Y4N2Te3 [C2/m], (010) surface, 4.0 Å film
functional: DFT-r2SCAN
ionization potential (IP): 5.78 eV

Cs5AgO2Te [P4/mmm, #123], neutral tellurium-on-silver antisite defect (TeAg), supercell of 36 atoms
functional: TASK
total spin moment per cell: 1.003 μB
maximum site-projected spin moment: 0.241 μB

ilmenite-type ZnSnO3 [R-3], Te substituting for Sn, 1 in 8
functional: SOGGA11
remark: doubtful: it includes the strain energy of another functional's geometry
substitution energy E_sub: 3.07 eV

tetragonal scheelite BiVO4, cadmium dopant on a vanadium site (Cd_V), sublattice concentration 1/4
functional: DFT-PBEsol
substitution energy E_sub: 8.83 eV

Ta3Mo (100) surface [C2/m, #12], film 13.8 angstroms in thickness
functional: DFT-HSE06
remark: doubtful: it includes the strain energy of another functional's geometry
surface energy γ: 2.84 J/m²

TaNbMo2S8 [Pmm2, #25], bismuth dopant on a niobium site (BiNb), sublattice concentration 1/4
functional: r2SCAN+D3(BJ)
density of states N(E) averaged over approximately EF ± 0.4 eV: 0.213 states/eV per atom

GaS [I4/mcm, #140]
functional: DFT-PBEsol
ΔHf: -0.49 eV/atom
experiment: GaS (P63/mmc): formation enthalpy = -50 kcal/mol (298 K)

Mn4Al4SiGe3 [I4mm, #107]
functional: PET-OMat-S (machine-learned potential)
ΔHf: -0.25 eV/atom

MoMn2Ga (110) surface [P4/mmm, #123], film 4.2 angstroms in thickness
functional: DFT-r2SCAN
remark: doubtful
mean nearest-neighbour distance: 2.615 Å
geometric slab thickness excluding atomic radii: 2.767 Å
minimum atomic pair distance r_min: 2.586 Å

Au5Zn2Ga2, (001) film, ≈10-Å-thick layer with the outermost Au substituted by Cu, indices in the ordered crystal's lattice basis
functional: DFT-r2SCAN
WF: 4.25 eV

TiRh2Si [I4/mmm, #139], neutral titanium monovacancy (VTi), supercell of 32 atoms
functional: DFT-r2SCAN
mean radial displacement of the defect's first coordination shell (positive outward): -0.030 Å
largest host-atom relaxation distance: 0.111 Å

ZrPdZn11 [P-1, #2]
functional: GAM
density of states N(E) averaged over approximately EF ± 0.4 eV: 0.307 states/eV per atom

UAu2Al2 [Cmme, #67], neutral gold-on-uranium antisite defect (AuU), supercell of 30 atoms
functional: PBEsol+D4
remark: not the ground state
density of states N(E) averaged over approximately EF ± 0.4 eV: 1.451 states/eV per atom
spin polarization around the Fermi energy: 64.28 %
total spin moment per cell: 12.74 μB
maximum site-projected spin moment: 2.262 μB

Nb3CN2 [P-6m2], O substituting for N (site 2 of 3), 1 in 16
functional: r2SCAN+D3(BJ)
density of states N(E) averaged over approximately EF ± 0.4 eV: 0.348 states/eV per atom

Ca2SnS4 (100) surface [Pbam, #55], film 14.1 angstroms in thickness
functional: PET-OMat-S (machine-learned potential)
surface energy γ: 0.77 J/m²

Pd3In [Pm-3m, #221], lead dopant on a palladium site (PbPd), sublattice concentration 1/24
functional: DFT-r2SCAN
density of states N(E) averaged over approximately EF ± 0.4 eV: 0.471 states/eV per atom